r²SCAN+rVV10 gives the (312) facet of chalcopyrite cadmium tin arsenide [I-42d] a surface energy of 0.8 J/m2.
HSE06 gives orthorhombic zinc tin oxide (ZnSn2O3) [Imm2] a complexity factor of the electrons in HSE06 of 2.3, an electron mass in HSE06, in the lightest direction of 0.40 mₑ, an electron mass in HSE06, in the heaviest direction of 0.68 mₑ, a least vertical distance from the electrons' band to the next, near its edge, in HSE06 of 0.89 eV, an assured complexity factor of the electrons in HSE06 of 2 and an assured density-of-states mass of the electrons in HSE06 of 0.78 mₑ.
perturbation theory (r²SCAN) predicts that monoclinic copper silver tin phosphide (Cu2AgSnP7) [P2_1/m] (temperature: 600, bands: hse06, carriers: electrons, doping: 19) has an electronic permittivity, as AMSET was given it of 16.7.
When MgO (Fm-3m) is measured, the density is 3.58 g/cm³ (Irtran 5) and the cohesive energy is 242 kcal/mol (heat of vaporization). r2SCAN predicts that hexagonal magnesium oxide (MgO) [P6_3/mmc] has a density of 3.59 g/cm³, an energy above competing phases of 27 meV/atom and a cohesive energy of 5.22 eV/atom.
HSE06, without spin-orbit coupling gives V2O5 [P4/n] (wavelength: 248, thickness: 2000, diameter: 80, bias: 5, gap: HSE06, bands: semilocal) a calculated band gap in the photodiode of 2.56 eV.
r2SCAN gives the (10-10) surface of Pt2Ga2Al [P3m1] a surface energy of 1.2 J/m2.
r²SCAN+rVV10 gives orthorhombic yttrium tritelluride (YTe3) [Cmcm] a plasma frequency along b of 0.57 eV, a plasma frequency along c of 7.50 eV and a highest plasma frequency of any direction of 7.50 eV.
Boltzmann equation in PET-MAD, on a structure that the potential relaxed and DFT didn't predicts that CuCdPtSnO6 [Pmma] (temperature: 300) has a mean lattice thermal conductivity at 300 K by the Boltzmann equation in a learned potential of 13.65 W/(m K), a lattice thermal conductivity in its best direction at 300 K by the Boltzmann equation in a learned potential of 20.69 W/(m K), a lattice thermal conductivity in its worst direction at 300 K by the Boltzmann equation in a learned potential of 8.16 W/(m K), a ratio of the best direction's lattice thermal conductivity to the worst's at 300 K by the Boltzmann equation in a learned potential of 2.53, a mean lattice thermal conductivity with one isotope of each element at 300 K by the Boltzmann equation in a learned potential of 13.95 W/(m K) and a mean width of the phonons, as a share of their frequency, at 300 K by the Boltzmann equation in a learned potential of 1.27 %.
HSE06 predicts that triclinic Mo10 Pb1 Re2 S12 Se4 Th1 [P-1] has a calculated band gap of 1.4 eV.
HSE06 gives InGa3S4 [P21/m] a calculated band gap of 2.4 eV.
r²SCAN+U predicts that NiPtO3 [C2/m] has a formation energy of -0.8 eV/atom.
evGW0 from r²SCAN gives LiAlS2 [I-42d] a least direct gap by evGW0 of 5.82 eV.
Eliashberg theory (on r²SCAN's linear response, with PBEsol's spin-orbit correction) gives orthorhombic tantalum vanadium nickel boride (TaVNiB2) [Imm2] (spin-orbit: if heavy) a superconducting temperature by isotropic Eliashberg theory in r2SCAN, with any correction for spin-orbit coupling of 0.0 K, a superconducting temperature by anisotropic Eliashberg theory in r2SCAN, with any correction for spin-orbit coupling of 0.0 K, an electron-phonon coupling λ of 0.25, a logarithmic mean energy of the phonons that couple of 35.6 meV, a Sommerfeld coefficient γ in r2SCAN, with any correction for spin-orbit coupling of 7.31 mJ/(mol K²) and a product of λ and the phonons' mean square energy in r2SCAN, with any correction for spin-orbit coupling of 518 meV².
HSE06 predicts that HBr [Pnma] has a calculated band gap of 6.0 eV.
r2SCAN predicts that the (010) surface of ScSnSbO6 [Cmmm] has a surface energy of 0.7 J/m2.
r²SCANh, of the electrons alone, at long wavelengths predicts that orthorhombic Cl1 I5 Zn2 [Pmma] has a birefringence of 0.171 and a refractive index of 1.949.
r²SCAN+U gives orthorhombic Fe3 Ge2 O8 [Pnnm] a density of 4.82 g/cm³ and an energy above competing phases of 64 meV/atom.
HSE06 predicts that monoclinic erbium chloride (ErCl3) [C2/m] (remark: 4f levels left out) has a calculated least direct gap of 6.25 eV.
r2SCAN predicts that trigonal Re-Ir compound ReIr [P-3m1] (spin-paired calculation) has a density of 21.81 g/cm³, a cohesive energy of 7.48 eV/atom and a states at Fermi level of 0.784 per eV per atom.
r2SCAN gives rhombohedral iron silicide (Fe7Si3) [R-3m] a density of 7.37 g/cm³, an energy above competing phases of 37 meV/atom, a cohesive energy of 4.86 eV/atom and a states at Fermi level of 0.62 per eV per atom.
r2SCAN gives Sr6CBi2 [Fm-3m] a density of 5.00 g/cm³, an energy above competing phases of 119 meV/atom and a cohesive energy of 3.11 eV/atom.
r2SCAN gives the (310) facet of spinel zinc gallate (remark: may be polar) a surface energy of 1.6 J/m2.
PBEsol gives cubic Sc-Ir-Zn compound Sc2IrZn [Fm-3m] a density of 8.52 g/cm³ and a states at Fermi level of 0.55 per eV per atom.
Experiment gives ZnS (P63mc) a band gap of 3.91 eV (2H, 2 K, gap at Gamma). HSE06 gives hexagonal zinc sulfide a calculated least direct gap of 3.50 eV.